First-principles data

| formula | space group | theory | result |
|---|---|---|---|
| ordered In0.5Al0.5Se | #140 | DFT-r2SCAN | free path beyond which half of the heat is carried at 300 K by the Boltzmann equation in r2SCAN 6.6 nm; share of the heat-carrying phonons' scattering that is by four-phonon collisions at 300 K by the Boltzmann equation in r2SCAN 25.8 % |
| EuGd2Te4 | P2/m | DFT-r2SCAN | free path beyond which half of the heat is carried at 300 K by the Boltzmann equation in r2SCAN 22.1 nm; share of the heat-carrying phonons' scattering that is by four-phonon collisions at 300 K by the Boltzmann equation in r2SCAN 8.1 % |
| FeCa2SbO6 | #11 | DFT-r2SCAN | free path beyond which half of the heat is carried at 300 K by the Boltzmann equation in r2SCAN 25.5 nm; share of the heat-carrying phonons' scattering that is by four-phonon collisions at 300 K by the Boltzmann equation in r2SCAN 8.2 % |
| HfSe2S | #11 | r²SCAN+rVV10 | free path beyond which half of the heat is carried at 300 K by the Boltzmann equation in r2SCAN 5.8 nm; mean lattice thermal conductivity with one isotope of each element at 300 K by the Boltzmann equation in r2SCAN 2.08 W/(m K); share of the heat-carrying phonons' scattering that is by four-phonon collisions at 300 K by the Boltzmann equation in r2SCAN 21.9 %; lattice thermal conductivity in its best direction at 300 K by the Boltzmann equation in r2SCAN 3.65 W/(m K) |
| EuAl2S4 | Cccm | DFT-r2SCAN | free path beyond which half of the heat is carried at 300 K by the Boltzmann equation in r2SCAN 16.2 nm; share of the heat-carrying phonons' scattering that is by four-phonon collisions at 300 K by the Boltzmann equation in r2SCAN 8.0 % |
| ordered Ge0.25Si0.75Te | #160 | r²SCAN+rVV10 | free path beyond which half of the heat is carried at 300 K by the Boltzmann equation in r2SCAN 21.2 nm; share of the heat-carrying phonons' scattering that is by four-phonon collisions at 300 K by the Boltzmann equation in r2SCAN 10.8 % |
| Mg2InN | P63/mmc | DFT-r2SCAN | free path beyond which half of the heat is carried at 300 K by the Boltzmann equation in r2SCAN 11.4 nm; share of the heat-carrying phonons' scattering that is by four-phonon collisions at 300 K by the Boltzmann equation in r2SCAN 12.2 % |
| ZnMnCr4S8 | F-43m | DFT-r2SCAN | free path beyond which half of the heat is carried at 300 K by the Boltzmann equation in r2SCAN 177.2 nm; share of the heat-carrying phonons' scattering that is by four-phonon collisions at 300 K by the Boltzmann equation in r2SCAN 5.0 % |
| TlY2LiO | #123 | DFT-r2SCAN | free path beyond which half of the heat is carried at 300 K by the Boltzmann equation in r2SCAN 17.1 nm; share of the heat-carrying phonons' scattering that is by four-phonon collisions at 300 K by the Boltzmann equation in r2SCAN 11.0 % |
| CrIn3Mg2S8 | #166 | DFT-r2SCAN | free path beyond which half of the heat is carried at 300 K by the Boltzmann equation in r2SCAN 172.9 nm; share of the heat-carrying phonons' scattering that is by four-phonon collisions at 300 K by the Boltzmann equation in r2SCAN 5.8 %; rise in the lattice thermal conductivity in r2SCAN at 300 K with one isotope of each element 0.37 % |
| ordered Sc2Te0.5S2.5 | #12 | DFT-r2SCAN | free path beyond which half of the heat is carried at 300 K by the Boltzmann equation in r2SCAN 28.2 nm; share of the heat-carrying phonons' scattering that is by four-phonon collisions at 300 K by the Boltzmann equation in r2SCAN 7.0 % |
| PdLaSiH | #129 | DFT-r2SCAN | free path beyond which half of the heat is carried at 300 K by the Boltzmann equation in r2SCAN 41.7 nm; share of the heat-carrying phonons' scattering that is by four-phonon collisions at 300 K by the Boltzmann equation in r2SCAN 19.9 % |
| AgFeV2O7 | P-1 | DFT-r2SCAN | free path beyond which half of the heat is carried at 300 K by the Boltzmann equation in r2SCAN 2.3 nm; share of the heat-carrying phonons' scattering that is by four-phonon collisions at 300 K by the Boltzmann equation in r2SCAN 24.6 % |
| CdI2-type platinum diselenide | - | r²SCAN+rVV10 | free path beyond which half of the heat is carried at 300 K by the Boltzmann equation in r2SCAN 86.9 nm; share of the heat-carrying phonons' scattering that is by four-phonon collisions at 300 K by the Boltzmann equation in r2SCAN 4.2 % |
| SnFeAg2S4 | #82 | DFT-r2SCAN | free path beyond which half of the heat is carried at 300 K by the Boltzmann equation in r2SCAN 27.4 nm; share of the heat-carrying phonons' scattering that is by four-phonon collisions at 300 K by the Boltzmann equation in r2SCAN 30.7 % |
| HfSnO3 | R-3 | r²SCAN+rVV10 | free path beyond which half of the heat is carried at 300 K by the Boltzmann equation in r2SCAN 155.6 nm; mean lattice thermal conductivity with one isotope of each element at 300 K by the Boltzmann equation in r2SCAN 13.21 W/(m K); share of the heat-carrying phonons' scattering that is by four-phonon collisions at 300 K by the Boltzmann equation in r2SCAN 5.3 % |